First-principles data

ordered NaI₀.₂Cl₀.₈ in I4/m / r2SCAN+rVV10 / electron effective mass m*: 0.38 m_0
RuGe in Pnma / r2SCAN meta-GGA / average volume of ruthenium atoms by Bader partitioning: 16.0 Å3 / average volume of germanium atoms by Bader partitioning: 13.4 Å3
Ta4Zn5 in I4/mmm / r2SCAN meta-GGA / real permittivity ε′ at 633 nm: 5.9 / Im(ε) at 633 nm: 18
LaMg₃Sb₃ in R3̄ / r2SCAN+rVV10 / elastic tensor component C11: 79.7 GPa / elastic tensor component C12: 29.2 GPa / elastic tensor component C13: 25.5 GPa / elastic tensor component C33: 69.4 GPa / elastic tensor component C44: 31.2 GPa / elastic tensor component C14: 1.3 GPa
NaLi2PuBr6 in R3 / HSE06 hybrid DFT / computed bandgap: 3.45 eV
La₃SbO₇ in P1̄ / r2SCAN meta-GGA / energy spacing of the two uppermost valence bands: 0.01 eV
Ca5(PO4)3F in P63/m / r2SCAN meta-GGA / average volume of calcium atoms by Bader partitioning: 11.8 Å3 / average volume of phosphorus atoms by Bader partitioning: 2.7 Å3 / average volume of oxygen atoms by Bader partitioning: 14.7 Å3 / average volume of fluorine atoms by Bader partitioning: 17.1 Å3
LaSc₂Cu₄Al in R3̄m / r2SCAN meta-GGA / unscreened Drude plasma frequency ħω_p: 2.63 eV / smallest principal Drude plasma energy ħω_p: 2.45 eV / energy of the lowest plasmon mode: 12.78 eV / plasmonic quality factor −ε1/ε2 at 633 nm: 0.81 / solar absorptance at zero transmittance: 39 % / daylight transmission at 10 nm thickness: 41 %
Cs₂CuScCl₆ in Fm3̄m / r2SCAN+rVV10 / formation energy relative to the convex hull: 23 meV per atom / cohesive energy per atom: 3.91 eV/atom / mass per unit volume: 3.80 g/cc
Ba₃NBr₃ in C2/m / r2SCAN+rVV10 / electron effective mass m*: 0.41 m_0
La2YPt4Ga3 in P-4m2 / r2SCAN meta-GGA / heat of formation: -1.08 eV/atom
SrTeO₃·H₂O in P2₁/c / r2SCAN+rVV10 shifted to the HSE06 gap / static index of refraction (electronic only): 1.79 / ion-clamped dielectric constant: 3.21 / index of refraction at 589 nm: 1.82 / optical anisotropy Δn in the long-wavelength limit: 0.106 / optical birefringence at 589 nm: 0.118 / reciprocal dispersive power: 35
KAu(NO₃)₄ in P2₁/c / HSE06 hybrid DFT / computed bandgap: 3.89 eV
KRaAsS4 in P21/m / r2SCAN+rVV10 / main component Vzz of the EFG tensor at K: 0.96 ×10²¹ V/m² / ηQ(K): 0.81 / K quadrupolar coupling constant CQ (absolute value): 1.40 MHz / highest K NQR frequency: 0.775 MHz / main component Vzz of the EFG tensor at Ra: -13.1 ×10²¹ V/m² / ηQ(Ra): 0.25
K₂WBr₄Cl₂ in C2/m / HSE06 hybrid DFT / computed bandgap: 1.22 eV
La₂AgGaS₅ in Cmc2₁ / r2SCAN meta-GGA / formation energy relative to the convex hull: 42 meV per atom / cohesive energy per atom: 4.79 eV/atom / mass per unit volume: 5.11 g/cc